Calculated properties

Mg3As2 [Pn-3m]
functional: r2SCAN meta-GGA
computed band gap: 1.25 eV
experimental value: Mg3As2 (cubic, Ia-3): band gap 2.6 eV